{"compound": "HfS₆Ti", "space_group": "Pm, #6", "system": "freestanding sheet, 1L", "method": "LDA", "remark": "doubtful", "electron affinity [eV]": 5.55}
{"compound": "Ge₃SSeTe", "system": "freestanding sheet", "method": "LDA", "remark": "doubtful", "electron affinity [eV]": 5.84}
{"compound": "CuPt-ordered AlInP₂", "space_group": "R3m, #160", "system": "(112̄0) surface, 8.0-Å-thick slab", "method": "HSE06@PBE", "electron affinity [eV]": 3.84}
{"compound": "AlAsIn₂Sb₂", "space_group": "P3m1, #156", "system": "(112̄0) surface, 4.5-Å-thick slab", "method": "GGA-PBE", "electron affinity [eV]": 3.70}
{"compound": "LuO₄Ta", "space_group": "Pc, #7", "system": "(0 1 0) surface, 15.1-Å-thick slab", "method": "LDA", "electron affinity [eV]": 3.96}
{"compound": "3R-S₂W", "system": "freestanding sheet, 1L", "method": "HSE", "electron affinity [eV]": 3.63}
{"compound": "β-GaS", "space_group": "P6₃/mmc, #194", "system": "freestanding sheet, 2L", "method": "LDA", "electron affinity [eV]": 4.19}
{"compound": "CdI2-type Br₂Mg", "system": "freestanding sheet, 1L", "method": "PBE+D3(BJ)", "electron affinity [eV]": 2.47}
{"compound": "Al₄As₅Ga", "space_group": "Imm2, #44", "system": "(0 1 0) surface, 10.1-Å-thick slab", "method": "GGA-PBEsol", "electron affinity [eV]": 4.53}
{"compound": "rhombohedral Bi", "space_group": "R-3m", "system": "(0001) surface, 3.9 Å film", "method": "GGA-PBE", "electron affinity [eV]": 4.14}
{"compound": "rock-salt ClK", "space_group": "Fm3̄m, #225", "system": "(1 1 0) surface, 13.3-Å-thick slab", "method": "r²SCAN", "electron affinity [eV]": 0.92, "observed": "ClK (Fm-3m): electron affinity 0.413 eV"}
{"compound": "Sb₂Se₂Te", "space_group": "R3̄m, #166", "system": "freestanding sheet, 2L", "method": "PBEsol+D3", "electron affinity [eV]": 4.67}
{"compound": "rutile SnO2", "space_group": "P42/mnm", "system": "(001) surface, 8.0 Å film", "method": "GGA-PBE", "electron affinity [eV]": 5.81, "observed": "SnO2 (rutile, P42/mnm): electron affinity 4.5 eV (approximate, from conduction band minimum versus vacuum)"}
{"compound": "orthorhombic Sb₂Se₃", "system": "freestanding sheet, 2L", "method": "HSE06@PBE", "electron affinity [eV]": 4.10, "observed": "Sb2Se3 (Pnma): electron affinity 4.15 eV"}
{"compound": "Al₅AsP₄", "space_group": "R3m, #160", "system": "(112̄0) surface, 3.9-Å-thick slab", "method": "GGA-PBE", "electron affinity [eV]": 3.74}
{"compound": "MoSeTe", "space_group": "Pmn2₁, #31", "system": "freestanding sheet, 1L", "method": "LDA", "remark": "doubtful", "electron affinity [eV]": 5.06}